Within hybrid DFT (HSE06), cubic Pt3Al is found to have a density of states within about 0.2 eV of the Fermi energy of 0.562 states/eV per atom and an average Fermi velocity of 4.547 10⁵ m/s.
Al1 As2 Ga3 P2 [P3m1, no. 156] was studied in DFT (PBEsol) (remark: doubtful), where its low-frequency dielectric constant equals 12.9.
Ba3 Cd1 N2 O1 [P4/mmm, no. 123] was studied in SevenNet-0 (machine-learned potential), where its B_0 equals 50 GPa.
Within DFT (PBEsol), NbRuSi [P-6m2] is found to have a B_0 of 240 GPa.
Within DFT (PBEsol), B1 Cu2 La1 Zn2 [P4/mmm, no. 123] is found to have a lowest zone-center optical phonon frequency (negative if imaginary) of -88.61 cm^-1.
H5 K2 Na3 [C2/m, no. 12] was studied in DFT (PBEsol), where its lowest zone-center optical phonon frequency (negative if imaginary) equals 82.72 cm^-1, its average high-frequency dielectric constant equals 3.062 and its polarization-averaged long-wavelength refractive index equals 1.750.
Within DFT (LDA), Li1 Si1 Zr1 [P-6m2, no. 187] is found to have a V/N of 15.4 Å³/atom.
In2SSe2 [Imm2] was studied in mBJ, where its electron effective mass m* equals 0.24 m0.
Within MACE-MPA-0 (machine-learned potential), Bi1 Hf2 Na1 O6 [Imm2, no. 44] (under uniaxial strain of +1% in the [001] direction) is found to have a strain-induced change in total energy of 0.676 meV atom⁻¹ and an applied uniaxial stress (σ > 0 for tension) of 1.606 GPa.
Within DFT (r2SCAN), Mg1 S2 [Pa-3, no. 205] (-2% biaxial strain parallel to (001)) (remark: without LO-TO splitting) is found to have a highest-frequency Γ mode without LO–TO splitting of 508 cm^-1.
Within WC, AcAgOSe [P4/nmm] is found to have an electron effective mass m* of 0.16 m0.
Within DFT (r2SCAN), Rh1 Ta1 [Cmcm, no. 63] is found to have a V/N of 16.0 Å³/atom.